DFT-r2SCAN predicts that an O atom (bonded to 1 In and 3 Zn at 1.92 to 2.36 Å) in amorphous phase of InGaZnO₄ (3 K/ps quench) (defect-free, quenched sample 1) (remark: such values missed their lab check; a learned potential made the glass) has a ¹⁷O quadrupolar coupling constant C_Q of -2.36 MHz and a η (EFG) of 0.43.
HSE06 on r2SCAN geometries gives an O atom (bonded to 1 Ga and 2 Zn; 2.93 Å from the defect) at an O vacancy holding two H (charge +2; as one H on metal and a hydroxyl; the missing O was bonded to 2 Ga and 2 Zn; nearest metals Ga at 1.8 Å, Zn at 2.6 Å, Zn at 2.9 Å, Ga at 3.0 Å and Zn at 3.1 Å) in amorphous GaZnO_x (Ga/Zn = 1/1) (remark: such values missed their lab check; a learned potential made the glass) a ¹⁷O quadrupolar coupling constant C_Q of 5.34 MHz.
DFT-r2SCAN gives an O atom (bonded to 4 In; 2.92 Å from the defect) at an O vacancy holding one H (charge -1; as H on metal; the missing O was bonded to 3 In and 1 Zn; nearest metals Ga at 1.7 Å, In at 1.7 Å, In at 2.5 Å, In at 2.9 Å and Zn at 3.2 Å) in amorphous In-Ga-Zn oxide (In:Ga:Zn = 4:1:1) (remark: such values missed their lab check; a learned potential made the glass; metals trap two of the electrons, and in HSE06 such forms are almost never as stable as charge +1) a ¹⁷O quadrupolar coupling constant C_Q of 1.84 MHz and a η (EFG) of 0.46.
HSE06 on r2SCAN geometries predicts that an O atom (bonded to 3 Ga and 1 Zn; 2.92 Å from the defect) at an O vacancy (charge 0; the missing O was bonded to 2 Ga and 1 Zn; nearest metals Ga at 1.5 Å, Ga at 1.6 Å, Zn at 2.1 Å, Zn at 3.4 Å and Ga at 3.5 Å) in amorphous In-Ga-Zn oxide (In:Ga:Zn = 1:2:1) (remark: such values missed their lab check; a learned potential made the glass) has a ¹⁷O quadrupolar coupling constant C_Q of 4.12 MHz.
DFT-r2SCAN predicts that an O atom (bonded to 2 In and 1 Ga; 3.14 Å from the defect) at an O vacancy holding one H (charge +1; as H on metal; the missing O was bonded to 3 In and 1 Zn; nearest metals In at 1.9 Å, In at 2.5 Å, In at 2.5 Å, Zn at 2.6 Å and In at 3.3 Å) in a-InGaZnO (In:Ga:Zn = 5:1:3) (remark: such values missed their lab check; a learned potential made the glass; includes a lasting rearrangement of the glass) has a ¹⁷O quadrupolar coupling constant C_Q of 5.08 MHz and a η (EFG) of 0.79.
DFT-r2SCAN gives an O atom (bonded to 2 In and 1 Ga at 1.87 to 2.14 Å) in amorphous In-Ga-Zn oxide (In:Ga:Zn = 2:1:1) (defect-free, quenched sample 7) (remark: such values missed their lab check; a learned potential made the glass) a ¹⁷O quadrupolar coupling constant C_Q of 5.92 MHz and a η (EFG) of 0.57.
HSE06 on r2SCAN geometries gives an O atom (bonded to 3 Ga; 3.54 Å from the defect) at an O vacancy (charge +2; the missing O was bonded to 3 Ga; nearest metals Ga at 2.0 Å, Ga at 2.1 Å, Ga at 2.7 Å, Ga at 3.0 Å and Ga at 3.0 Å) in non-crystalline Ga₂O₃ (remark: such values missed their lab check; a learned potential made the glass) a ¹⁷O quadrupolar coupling constant C_Q of 6.14 MHz.
HSE06 on r2SCAN geometries predicts that an O atom (bonded to 2 In, 1 Ga and 1 Zn at 1.89 to 2.18 Å) in a-InGaZnO (In:Ga:Zn = 2:1:2) (defect-free, quenched sample 1) (remark: such values missed their lab check; a learned potential made the glass) has a ¹⁷O quadrupolar coupling constant C_Q of -1.52 MHz.
HSE06 on r2SCAN geometries gives an O atom (of a hydroxyl; neighbours Ga at 2.09 Å (which has 5 O), In at 2.22 Å (6 O), Ga at 2.30 Å (5 O); H at 0.978 Å; 0.98 Å from the defect) at interstitial H (charge -1; as a hydroxyl; nearest metals Ga at 2.5 Å, In at 2.6 Å, Ga at 2.6 Å, In at 2.8 Å and Ga at 2.9 Å) in amorphous In-Ga oxide (In:Ga = 1:2) (remark: such values missed their lab check; a learned potential made the glass; metals trap two of the electrons, and in HSE06 such forms are almost never as stable as charge +1; includes a lasting rearrangement of the glass) a ¹⁷O quadrupolar coupling constant C_Q of -4.68 MHz and a η (EFG) of 0.79.
r2SCAN with semicore states predicts that an O atom (bonded to 3 Ga at 1.87 to 1.89 Å) in a-InGaZnO (In:Ga:Zn = 1:3:2) (defect-free, quenched sample 2) (remark: such values missed their lab check; a learned potential made the glass) has a ¹⁷O quadrupolar coupling constant C_Q of 6.09 MHz.
LAK on r2SCAN geometries gives an O atom (bonded to 4 In at 2.12 to 2.30 Å) (the lower in coupling of 2 such) in amorphous In-Ga-Zn oxide (In:Ga:Zn = 10:1:1) (defect-free, quenched sample 4) (remark: such values missed their lab check; a learned potential made the glass) a ¹⁷O quadrupolar coupling constant C_Q of 1.24 MHz.
r2SCAN with semicore states predicts that an O atom (bonded to 1 In, 1 Ga and 2 Zn at 1.91 to 2.16 Å) in a-InGaZnO (In:Ga:Zn = 2:2:1) (defect-free, quenched sample 6) (remark: such values missed their lab check; a learned potential made the glass) has a ¹⁷O quadrupolar coupling constant C_Q of 1.89 MHz.